Simulation summary

Compound  System  Functional  Remark  Binding energy E_b of the molybdenum 3d5/2 level with respect to the Fermi energy after calibration to one experimental line [eV]  Mo 3d5/2 BE shift from the substrate signal [eV]
bare (110)-oriented molybdenum surface  surface Mo atom (bonded to 10 Mo, and to O of the adsorbate; 0.2 Å above the adsorbate-free surface's top heavy atom; one of 2 alike) beside intact adsorbed W(CO)6, coverage 0.89 per nm²  RPBE ΔSCF on r²SCAN+rVV10 geometries  its lab check passed, but had no case like this; partly dissociated, with a bond stretched by over 18%  227.77  -0.12